- Pd2Si (dipalladium silicide) (space group P-62m, hexagonal), interstitial iron atom (Fe_i): DFT (r2SCAN) QTAIM atomic charge q(Fe) 0.54 e, atomic magnetic moment of iron 3.13 μ_B, V_rel 14.7 Å^3, minimum Fe-Si distance 2.45 angstrom, minimum Fe-Pd distance 2.46 angstrom
- RhAl (rhodium aluminide) (space group Pm-3m, cubic), iron atom occupying an aluminum lattice site (Fe_Al): DFT (r2SCAN) QTAIM atomic charge q(Fe) 0.68 e, atomic magnetic moment of iron 3.27 μ_B, V_rel 0.3 Å^3, minimum Fe-Rh distance 2.59 angstrom, minimum Fe-Al distance 2.96 angstrom
- Nb4N3 (space group I4/mmm, tetragonal), iron atom occupying a niobium lattice site (Fe_Nb), the lowest of the inequivalent sites: DFT (r2SCAN) QTAIM atomic charge q(Fe) 0.73 e, atomic magnetic moment of iron 3.10 μ_B, V_rel -2.2 Å^3, minimum Fe-N distance 2.21 angstrom, minimum Fe-Nb distance 2.82 angstrom
- IrAl (space group Pm-3m, cubic), vacancy-assisted iron migration, on Al's site, paired with a vacancy of Al: DFT (r2SCAN) Bader charge on Fe at the saddle point 0.80 e, magnetic moment of Fe at the transition state 3.39 μ_B, defect relaxation volume in the saddle-point configuration 1.1 Å^3, minimum Fe-Ir distance at the transition state 2.35 angstrom
- hydroxylated alpha-phase Al2O3 (0001) with 15.3 × 10¹⁴ bridging OH groups per cm², Fe atom (in C4FeO4; bonded to 4 C, and to O of the surface) of the adsorbed product of the step Fe(CO)5 → Fe(CO)4* + CO, coverage 0.73 per nm²: r²SCAN on r²SCAN+rVV10 geometries (remark: the product may have lower forms) initial-state Bader charge of Fe (no core hole) 0.81 e
- Ta2AlC (space group P63/mmc), Fe migration by the vacancy mechanism, on Al's site, paired with a vacancy of Al: DFT (r2SCAN) Bader charge on Fe at the saddle point -0.44 e, magnetic moment of Fe at the transition state 3.04 μ_B, defect relaxation volume in the saddle-point configuration 0.1 Å^3, minimum Fe-Al distance at the transition state 2.50 angstrom, minimum Fe-Ta distance at the transition state 2.60 angstrom